DFT results

compound; system; method; remark; lowest principal static permittivity; middle principal static permittivity; highest principal static permittivity
rutile TiO2 supercell (16 formula units) with 1 Ge substituting for Ti; stress-free, space group Fmmm, the ideal rutile cell's axes a ≤ b, single domain at 0 K and fixed strain; PBEsol; "the same calculation in r2SCAN+rVV10 missed its lab check; a very soft mode makes the permittivity uncertain along one axis; functionals disagree over twofold along one direction; undoped rutile TiO2 comes out much too soft"; 257; 260; 760
rutile-type TiO2; (101) film at -3% biaxial strain, space group P21/c, the ideal rutile cell's axes, single domain at 0 K and fixed strain; LDA; "the same calculation in r2SCAN+rVV10 missed its lab check; undoped rutile TiO2 comes out much too soft"; 120; 129; 248
rutile TiO2; (111) film clamped to the lattice of WO2, space group C2/c, the ideal rutile cell's axes a ≤ b, single domain at 0 K and fixed strain; PBEsol; "the same calculation in r2SCAN+rVV10 missed its lab check; undoped rutile TiO2 comes out much too soft"; 42.9; 104; 168
rutile TiO2; (110) film strained 25% of the way to the lattice of SnO2, space group Ima2, the ideal rutile cell's axes a ≤ b, single domain at 0 K and fixed strain; PBEsol; "the same calculation in r2SCAN+rVV10 missed its lab check; functionals disagree on whether it's polar; the cell is polar, so this may be a frozen ferroelectric's response; undoped rutile TiO2 comes out much too soft"; 123; 245; 740
anatase TiO2 with 1 Te for Ti in 16 formula units; stress-free, space group P-4m2, the ideal anatase cell's axes a ≤ b, single domain at 0 K and fixed strain; LDA; "the same calculation in r2SCAN+rVV10 missed its lab check; functionals give different space groups; the gap is narrow, which makes responses unsure"; 30.4; 64.8; 64.8
(Al, Ta) co-doped rutile TiO2 with 1 Al and 1 Ta on Ti sites in 8 formula units; lowest in energy of the configurations sampled, (110) film fully strained on MoO2, Cm structure, undistorted rutile axes a ≤ b, monodomain at 0 K with strain held fixed; PBEsol; "the same calculation in r2SCAN+rVV10 missed its lab check; for one orientation of the dopants; the cell is polar, so this may be a frozen ferroelectric's response; undoped rutile TiO2 comes out much too soft"; 39.3; 73.6; 115
rutile TiO2 supercell (8 formula units) with 1 Sn substituting for Ti; (110) film clamped to the lattice of RuO2, space group C2/m, the ideal rutile cell's axes a ≤ b, single domain at 0 K and fixed strain; LDA; "the same calculation in r2SCAN+rVV10 missed its lab check; a very soft mode makes the permittivity uncertain normal to the film; functionals disagree on whether it's polar; undoped rutile TiO2 comes out much too soft"; 175; 182; 369
perovskite SrCeO3; stress-free, space group Pnma, pseudocubic axes a ≤ b ≤ c, single domain at 0 K and fixed strain; r2SCAN+rVV10 with PBEsol's Born charges and ε∞; -; 21.8; 22.8; 32.8